Simulation summary

- ThTe(110)/cubic GeTe(100): r²SCAN+rVV10 (remark: this method failed a lab check: work of separation) work of separation 1.22 J/m²
- KBr(110)/Si(110), fit 2: r²SCAN+rVV10 work of separation 0.335 J/m², shortest distance across 2.47 Å, interface dipole -2.19 eV
- CaIn₂P₂(0001)/CuBS₂(110): r²SCAN+rVV10 work of separation 0.982 J/m², shortest distance across 2.33 Å, interface dipole -0.161 eV
- Ga0.8125Al0.1875N/Ga0.9375Al0.0625N heterostructure on Ga0.8125Al0.1875N(0001): HSE06 + spin-orbit coupling (remark: this method failed a lab check: barrier for holes) hole barrier from the first layer into the second -0.0930 eV
- GaP(100)/ZnP₂(001) junction, fit 2: r²SCAN+rVV10 with HSE06 band edges valence offset (film less substrate) 0.00715 eV, conduction offset (film less substrate) 0.0947 eV
- Pnnm CrB4(001) on R-3c LaAlO3(0001): r²SCAN+rVV10 (remark: this method failed a lab check: work of separation) work of separation 1.68 J/m²
- Immm CsS(010) on Fd-3m Si(111): r²SCAN+rVV10 shortest distance across 2.23 Å
- NaInS₂(101̄4)/GaAs(110): r²SCAN+rVV10 work of separation 0.503 J/m², shortest distance across 2.47 Å, interface dipole -0.985 eV